Calculated properties

Q: What does HSE06 give for Al3Hf3IrSi2 (P-62m) (remark: doubtful: it includes the strain energy of another functional's geometry)?
A: The E_f is -0.79 eV atom⁻¹.

Task: estimate the PET-OMAD-S (machine-learned potential) result for MgPbS2 (C2/m).
Answer: E_f -0.97 eV atom⁻¹

Q: What does r2SCAN give for Cd5ZnSe3Te3 (P3m1)?
A: The E_f is -0.65 eV atom⁻¹.

Task: estimate the r2SCAN result for Cs2NaNbSe4 (I-42m).
Answer: E_f -1.29 eV atom⁻¹

Task: estimate the BLYP result for O12WY6 (R-3) (remark: doubtful: it includes the strain energy of another functional's geometry).
Answer: E_f -3.54 eV atom⁻¹
When it is measured, the formation enthalpy is -6694 kJ/mol.

Task: estimate the SevenNet-0 (machine-learned potential) result for MnRu2Sn (Fm-3m) (remark: not the ground state).
Answer: E_f -0.15 eV atom⁻¹

Q: What does optB88-vdW give for CCoY2Zn (P4/mmm)?
A: The E_f is -0.47 eV atom⁻¹.

Task: estimate the r2SCAN result for BaCo2Sb2 (I4/mmm).
Answer: E_f -0.37 eV atom⁻¹